| Compound | Symmetry | Case | Theory | Remark | Result |
|---|---|---|---|---|---|
| C54 TiSi2 (131) twin boundary with Sn substituting for Ti | - | coverage of 2.74 solute atoms per nm², with c the longest axis and a the shortest | LAK + Landauer transport | the same calculation in r2SCAN missed its lab check on pure metals' clean boundaries; the solute changed the boundary's structure; may not be converged | increase in resistance-area product over the clean boundary 0.32 fΩ m²; Sharvin-corrected specific resistance 2.23 fΩ m²; 1 − T̄ (T̄ = mean electron transmission probability) 58.4 %; ballistic Landauer conductance per unit area 0.2616 ×10¹⁵ S/m² |
| indium gallium zinc oxide | No. 10 | N–H defect pair (N_O–H_i), cations ordered, O site, first shell of 2 Ga + 2 Zn with mean distance 2.03 Å, m_tot = 1 μB at q = +1 and 0 μB at q = 0, metastable (not lowest-energy) state at q = 0 | HSE06 + one-dimensional multiphonon theory | one charge is never the lowest (negative U); the pair isn't bound at some charges; depends on where the coupling is taken; such values missed their lab check badly, and real capture can be far faster | electron capture cross section by direct multiphonon emission at 300 K for the defect in charge state +1 1.3e-14 cm²; electron capture cross section by direct multiphonon emission at 150 K for the defect in charge state +1 2.1e-14 cm²; electron capture cross section by direct multiphonon emission at 450 K for the defect in charge state +1 9.6e-15 cm²; nonradiative electron capture coefficient at 300 K, direct multiphonon emission, for a center initially in charge state +1 3e-07 cm³/s; activation energy of the electron capture cross-section near 300 K, charge state +1 -0.02 eV |
| 4H-carborundum | - | Mg–Si defect pair (MgSi–SiC), 4H polytype, charge +3, spin 1/2, on the quasi-cubic site of C and the quasi-cubic site of Si, about Cs symmetry, nucleus: Mg with 3 C at 2.15 to 2.52 Å and 3 Si at 2.37 to 2.39 Å, part of the defect, 2.37 Å from the atom with the most spin | PBEsol on HSE06 geometries | the sign means little, as η is near 1 | ²⁵Mg nuclear quadrupole coupling constant -15.4 MHz |
| the second transition state in the aqueous cleavage of the Si-Si bond of Si(OH)3-SiH(SiH3)2 (a cluster model of silicon) by water | - | 3 further explicit waters, in pure water, associative path; at this point: Si-Si breaks and H transfer | B3LYP-D4/C-PCM | - | Si–Si distance to the leaving group 2.942 Å; imaginary-mode frequency νi (magnitude) 119 cm-1 |
| fivefold site on the (100) surface of ScF3 | - | reaction Sc* + THF(g) → Sc(THF)* at a top Sc atom (originally bonded to 5 F), A = 1.62 nm² per surface cell | HSE06-D3(BJ)//r2SCAN+rVV10 | not checked against measurements; includes a rearrangement of the surface | reaction energy of the ligand's uptake -1.78 eV |
| amorphous indium zinc oxide with an atomic In:Zn ratio of 1:5 | - | O atom (bonded to 2 In and 2 Zn; 2.86 Å from the defect) at an O vacancy (charge 0; the missing O was bonded to 4 Zn; nearest metals Zn at 1.6 Å, Zn at 1.7 Å, Zn at 1.8 Å, Zn at 2.5 Å and In at 3.0 Å) | r2SCAN | such values missed their lab check; a learned potential made the glass; it may ionize in a larger cell | electric quadrupole coupling constant C_Q of the O-17 nucleus 2.72 MHz; electric-field-gradient (EFG) asymmetry η 0.37 |
| bare cubic TaN(100), distorted | - | Cl atom (in ClSi; bonded to Si, and to Ta of the surface) of reacted SiCl2 (split into ClSi (on N and Ta) and Cl (on Ta)), coverage 0.65 per nm² | RPBE ΔSCF on r2SCAN+rVV10 geometries | not checked against measurements; the thin slab distorts; the surface is metastable, as it has a lower form; includes a rearrangement of the slab; the slab is probably too thin, so it may be 0.4 eV off; other products may be lower | Cl 2p3/2 BE shift (after adding the work function of the surface without adsorbates, reference: Cl attached to Si in SiCl2 vapor) -3.42 eV |
| HfC | Fm-3m | interstitial In | optB86b-vdW on r2SCAN geometries | not checked against measurements; it pushes an atom of C off its site | In defect formation energy (reference: elemental bulk In) 9.72 eV |
| Ru(CO)4(ads) → Ru(CO)3(ads) + CO(ads) on the Al-terminated (100) surface of RuAl at a CH3CH(CH2)CH3 precoverage of 1.9 nm⁻² | - | lateral cell area: 1.07 nm² | harmonic transition-state theory on rev-vdW-DF2 | this method missed its lab check on clean surfaces' barriers; an adsorbed state may be short-lived; it may split as it lands; may be too fast, as any rise to the separated fragments isn't counted | log10 kf(200 °C) in s⁻¹ 12.9; log10 kf(300 °C) in s⁻¹ 12.8; log10 kf(400 °C) in s⁻¹ 12.8 |
| CH3CH(CH3)NH2* → CH3CH(CH3)NH* + H* step on the (001) face of Al/Cu-terminated η2-CuAl, indexed with b < c < a | - | - | RPBE//rev-vdW-DF2 | - | Ea from the adsorbed reactant 1.08 eV; transition-state energy referenced to the vapour-phase reactant 0.38 eV |
| monoclinic hafnium(IV) oxide | No. 14 | N–Sc defect pair (NO–ScHf), ground-state structure at each charge state q | HSE06 | the supercell may bias an open shell's anisotropy; not checked against measurements | dE_f/dε_∥ ((001) biaxial strain, tension positive, charge state +1, EF = E_VBM) -26 meV/%; first derivative of the defect formation energy with respect to tensile strain, [100] uniaxial stress, q = +1, Fermi level pinned at the top of the valence band -21 meV/% |
| β-Si3N4(0001) surface with 6.0 NH2 and 6.0 NH groups per nm² | - | surface N atom (bonded to 2 H and Si, and to Fe of the adsorbate; donating an H bond to N; level with the adsorbate-free surface's top heavy atom) beside the adsorbed product of the step Fe(CO)5 → Fe(CO)4* + CO, adsorbate coverage of 0.67 per nm² | HSE06 ΔSCF on r2SCAN+rVV10 geometries | its lab check passed, but had no case like this; the product may have lower forms; less sure, as electrons probably drifted into a level that the hole pulls down | N 1s binding energy (referenced to the vacuum level of the adsorbate-free surface, calibrated to one measured line) 402.59 eV; binding energy offset of the nitrogen 1s photoemission peak from the substrate's own peak 2.15 eV |
| the aqueous cleavage of the Si-O bond of Si(OH)3-OSi(OH)3 (a cluster model of SiO2) by H3PO4 | - | 1 further explicit water, etchant at 1 mol/L, associative path | ωB97M-V/SMD//B3LYP-D4 | this method missed its lab check | free energy of the pre-reaction complex with respect to the isolated reactants at 25 °C -4.6 kJ mol⁻¹; Gibbs energy of activation for TS1 measured from the separated reactants (Si-O formation and H transfer, 25 °C) 62.9 kJ mol⁻¹; Gibbs free energy of the first intermediate (adduct) relative to the separated reactants at 25 °C 32.5 kJ mol⁻¹; Gibbs free energy of TS2 (2 H transfers) relative to the separated reactants at 25 °C 72.0 kJ mol⁻¹; Gibbs free energy of the second intermediate (adduct) relative to the separated reactants at 25 °C 53.5 kJ mol⁻¹; Gibbs free energy change from the isolated reactants to transition state 3 (silicon–oxygen bond scission) at 25 °C 63.1 kJ mol⁻¹ |
| layered hexagonal phase of GaN containing calcium at 4.17% and tin at 4.17% of the cation sites, constrained to stay flat | - | zero stress, one Ga44Ca2Sn2N48 special quasirandom structure (SQS) | LDA | not checked against measurements | energy above the wurtzite phase 435.0 meV per formula unit |
| clean (10-10) surface of ruthenium | - | recoil ejection of Ru from the surface, Ru kicked along the outward surface normal, bonded by 10 Ru-Ru bonds, 0.68 Å beneath the topmost atom, 0.92 nm² supercell, T = 0 K | r2SCAN+rVV10 on r2SCAN geometries | the same calculation in r2SCAN missed its lab check on differences between elements' cohesive energies; r2SCAN probably overstates the slab's magnetism | E_removal (neutral Ru to infinite separation, unrelaxed) 8.62 eV |
| O interstitial near the amorphous Al2O3/amorphous SiO2 interface | - | interface 1, 2.6 Å inside the a-Al2O3, the +1 charge state binding to 1 Al and 1 Si, the -2 state to 1 Al and 1 Si | HSE06 | one site in one model; the glass itself may hold the carrier; includes a wider rearrangement of the stack; the defect moves or rebonds away from this site; not converged with the cell's size; its depth differs with its charge; this method missed its lab check | +1/-1 CTL referenced to the VBM of amorphous Al2O3 0.92 eV; Ec − E(+1/-1), amorphous Al2O3 4.51 eV; +1/-1 CTL referenced to the VBM of amorphous SiO2 1.45 eV; Ec − E(+1/-1), amorphous SiO2 6.03 eV |
| boron nitride | No. 216 | Be-on-B substitution (BeB), charge -1, atom: B with 4 N at 1.52 to 1.58 Å, 2.5 Å from the defect | HSE06 ΔSCF on r2SCAN geometries | such values missed their lab check, which had only other elements | EB(B 1s) − EB(B 1s, perfect crystal) -0.78 eV |
| hafnium metal | No. 194 | [10-10] tensile deformation with full transverse and shear relaxation | r2SCAN | - | E_strain at tensile strain ε = 1% 1.1 meV per atom; E_strain at tensile strain ε = 2.5% 6.5 meV per atom; E_strain at tensile strain ε = 5% 24.7 meV per atom |
| perovskite SrTiO3 with 1 In for Ti and 1 Nb for Ti in 8 formula units | - | lowest arrangement found, stress-free, space group P1 | r2SCAN+rVV10 | not checked against measurements | average In bond length 2.106 Å; d_min of In bonds 2.099 Å; ECN of In 6; Δr_max(In) from the ideal site 0.02 Å; Δr_max(O) from the ideal site 0.44 Å |
| free-standing (011) slab of polar orthorhombic (Pca21) ZrO2 with 8 cation layers | - | polar along c, both faces bare | r2SCAN+rVV10 | not checked against measurements; it may have no barrier to the lower form; only metastable | ECoN in cation layer 1 (numbered from the positive face of the polarization) 5.3; ECoN in cation layer 2 (numbered from the positive face of the polarization) 6.6; ECoN in cation layer 3 (numbered from the positive face of the polarization) 6.2; ECoN in cation layer 4 (numbered from the positive face of the polarization) 6.2; ECoN in cation layer 5 (numbered from the positive face of the polarization) 6.6; ECoN in cation layer 6 (numbered from the positive face of the polarization) 6.7 |
| bare Ge(100), with buckled dimers (p(2×2)) | - | O atom (bonded to C and Si; one of 3 alike) of intact adsorbed Si(OEt)4, coverage 0.78 per nm² | PBEsol ΔSCF on r2SCAN+rVV10 geometries | not checked against measurements | O 1s core-level shift relative to O bonded to C and Si in gas-phase TEOS 0.00 eV |
| theta-aluminum(III) oxide | No. 12 | F–F defect pair (FO–FO), charge -1, spin 1/2, on the O site with 3 Al at a mean 1.83 Å and the O site with 3 Al at a mean 1.79 Å, about C1 symmetry, nucleus: Al with 2 O at 1.83 to 1.87 Å, 1 F at 1.98 Å and 1 Al at 2.46 Å, with the most spin | r2SCAN on HSE06 geometries | - | local spin population from Voronoi analysis 0.271 electrons |
| cubic indium monophosphide | No. 216 | Mg–H defect pair (Mg_In–H_i), charge 0, C3v symmetry, local vibrational mode: the highest of 8, mainly a stretch of P-H | r2SCAN | the cell may be too small | change in harmonic wavenumber upon deuteration at the defect's H site -700.1 cm-1; harmonic isotopic frequency ratio ω_H/ωD (D substituted for the H atom of the defect) 1.395 |
| wurtzite AlN | P63mc | Cr on Al's site, net spin 3 μB at charge 0 and 4 μB at charge -1 | HISS | - | mass-weighted atomic displacement between the relaxed 0 and -1 charge states 1.07 amu^½ Å; maximum displacement of any atom between the q = 0 and q = -1 geometries 0.14 Å |